Simulation summary

hybrid DFT (HSE06) predicts that K2ThI6 (P-31m) has a calculated energy gap of 4.32 eV. HSE06+D3 predicts that BiAuOSe (Cmme) has a cell volume per atom of 18.6 A^3/atom. hybrid DFT (HSE06) gives Tl3SbS4 (I-43m) a calculated energy gap of 2.13 eV. r2SCAN+rVV10 gives KGd2CuSe4 (Cmcm) a calculated E_g^dir of 1.19 eV. DFT-PBE predicts that BaCuSn (P63/mmc) has an enthalpy of formation of -0.38 eV/atom. DFT (r2SCAN) predicts that EuNiIr (P4122) has a mass density of 13.13 g/cm³, a decomposition energy ΔE_d (compound minus competing phases) of -26 meV per atom, a cohesive energy E_c of 5.09 eV/atom and a DOS at the Fermi level of 1.22 per eV per atom. r2SCAN+U gives K3Ni2F10 (Pmmm) (remark: the magnetic order is undecided) a magnetization M of 0.07 μB/atom. r2SCAN+rVV10 predicts that PbSc2Se4 (Cmcm) has a mass density of 5.95 g/cm³, a decomposition energy ΔE_d (compound minus competing phases) of 19 meV per atom and a cohesive energy E_c of 4.77 eV/atom. Measurements on PbSc2Se4 (orthorhombic) find a density of 5.9808 g/cm³ (calculated from lattice parameters, X-ray diffraction). optB86b-vdW gives LiOH·H2O (Pmn21) a calculated minimum vertical gap of the isolated monolayer minus its band gap of 0.00 eV, an IP of the freestanding monolayer of 7.47 eV, a vacuum-level shift from one side of a freestanding layer to the other of 0.00 eV, a calculated band gap increase from bulk to freestanding monolayer of -0.09 eV and a total magnetic moment per area of an isolated single layer of 0 μB per nm². DFT (r2SCAN) gives Gd2MgSn2 (P4/mbm) a max. atomic moment of 7.21 μB, a spontaneous magnetization of 0.00 T, an abs((N_↑ − N_↓)/(N_↑ + N_↓)) at E_F of 0.0 % and an energy by which FM order is favored over the best competing order of -32 meV per magnetic atom. r2SCAN+rVV10 predicts that IrSBr (R-3) (no spin) has an enthalpy of formation of -0.43 eV/atom. r2SCAN+rVV10 gives MoF4 (Fddd) (spin-restricted) an enthalpy of formation of -2.44 eV/atom. hybrid DFT (HSE06) gives NaCoSi2O6 (C2/c) a calculated E_g^dir of 4.17 eV. r2SCANh gives BaCd(CO3)2 (R-3) a magnetization M of 0.00 μB/atom. DFT (r2SCAN) gives 2H-LiNbSe2 (P63/mmc) a bulk modulus K of 71 GPa. DFT-PBE gives LuAlO3 (Cmcm) an enthalpy of formation of -3.16 eV/atom. r2SCAN+U gives Mg2Mn2CrO8 (C2/m) a mass density of 4.06 g/cm³ and a decomposition energy ΔE_d (compound minus competing phases) of 130 meV per atom. r2SCAN+rVV10 gives CoRe2O8 (C2/m) a cell volume per atom of 14.2 A^3/atom. r2SCAN+rVV10 gives NaV2F6 (P-31m) (remark: the magnetic order is undecided) a max. atomic moment of 1.88 μB. DFT (r2SCAN) predicts that U3Rh4Ge4 (Immm) has a max. atomic moment of 2.28 μB, a spontaneous magnetization of 0.00 T, an abs((N_↑ − N_↓)/(N_↑ + N_↓)) at E_F of 0.0 % and an energy by which FM order is favored over the best competing order of -18 meV per magnetic atom. DFT-PBE gives BaMn2As2 (I4/mmm) a magnetization M of 0.00 μB/atom. hybrid DFT (HSE06) predicts that cubic Rb2SnBr6 has a calculated E_g^dir of 2.22 eV. PBEsol, harmonic predicts that CaHfO3 (Imma) has a lowest zone-centre optic phonon wavenumber calculated with PBEsol (negative when imaginary) of 41 cm-1, a highest zone-centre vibrational frequency in PBEsol neglecting LO–TO splitting of 800 cm-1, a PBEsol frequency of the softest cell-doubling mode (negative values denote imaginary modes) of -119 cm-1, a PBEsol minimum phonon frequency ω_min (negative if imaginary, otherwise set to 0) of -119 cm-1 and an ω_max (PBEsol phonons) of 805 cm-1. DFT (r2SCAN) gives Ca3Y5Ni4Si8 (Pm) a magnetization M of 0.00 μB/atom. PBEsol+DMFT at 600 K with U = 2.5 eV and J = 0.7 eV gives CrRh (P63/mmc) (u: 2.5, j: 0.7, kelvin: 600) a share of the density of states projected onto magnetic ions at the poorer gap edge in dynamical mean-field theory (0 if there is no gap or a wide band sets it) of 0.0 %. r2SCAN+rVV10 gives K3NbSe4 (I-43m) a mass density of 3.49 g/cm³, a decomposition energy ΔE_d (compound minus competing phases) of 28 meV per atom and a cohesive energy E_c of 3.83 eV/atom. r2SCAN+U predicts that LaYMn2O6 (R3) has a max. atomic moment of 3.80 μB, a spontaneous magnetization of 0.79 T and an energy by which FM order is favored over the best competing order of 63 meV per magnetic atom. DFT (r2SCAN) predicts that Fe3NiSi4 (R3) has a mass density of 6.50 g/cm³, a decomposition energy ΔE_d (compound minus competing phases) of -16 meV per atom, a cohesive energy E_c of 5.01 eV/atom and a DOS at the Fermi level of 0.18 per eV per atom. hybrid DFT (HSE06) predicts that PbGeTeO6 (P312) has a calculated energy gap of 3.46 eV. DFT-PBE predicts that Li2HfO3 (C2/c) has a magnetization M of 0.00 μB/atom. DFT (r2SCAN) predicts that TlAl(SO4)2 (R-3m) has a cell volume per atom of 14.2 A^3/atom. DFT (r2SCAN) predicts that SrAcVTcO6 (P-1) has a cell volume per atom of 12.4 A^3/atom.